Simulation summary

crystal & symmetry & case & theory & remark & result \\
\hline
cubic copper & Fm$\bar{3}$m & (111) cleavage through a layer of substitutional As on Cu sites, 4.52 As per nm² or 1 per 4 primitive cells of the plane, neutral cell, cut between atomic planes 2.06 Å apart & r²SCAN+rVV10 on r²SCAN geometries & not checked against measurements & change in unrelaxed cleavage energy per As atom with respect to the pristine crystal -1.21 eV; rigid-block cohesive strength estimated at the separation of maximum traction in r2SCAN 18.3 GPa; relative change in peak traction compared with the pure crystal, estimated at the r2SCAN peak opening -24.0 % \\
Si & Fd-3m & cleavage through a sheet of As on Si sites in the (111) plane, 1.95 As per nm² or 1 per 4 primitive cells of the plane, neutral cell, cut between atomic planes 2.36 Å apart & PBEsol on rescaled r²SCAN geometries & not checked against measurements & change in unrelaxed cleavage energy per As atom with respect to the pristine crystal -1.45 eV; rigid-block cohesive strength estimated at the separation of maximum traction in r2SCAN 18.9 GPa; relative change in peak traction compared with the pure crystal, estimated at the r2SCAN peak opening -11.5 % \\
hexagonal cobalt & P6$_3$/mmc & (0001) cleavage through a layer of substitutional As on Co sites, 4.78 As per nm² or 1 per 4 primitive cells of the plane, neutral cell, cut between atomic planes 1.98 Å apart & RPBE on rescaled PBEsol geometries & not checked against measurements & change in unrelaxed cleavage energy per As atom with respect to the pristine crystal -1.36 eV; σ$_{max}$ of the rigid traction–separation curve (estimated at the PBEsol peak position) 22.8 GPa; estimated change in peak cohesive stress (σ$_{max}$ − σ$_{max}$,pure)/σ$_{max}$,pure at the PBEsol peak-traction opening -21.0 % \\